{"formula": "Sn5GeSi3C", "sg": "Cm", "xc": "DFT (r2SCAN)", "shortest Si–neighbor distance in the first coordination shell [Å]": 2.403, "longest Si bond length in the first coordination shell [Å]": 2.638}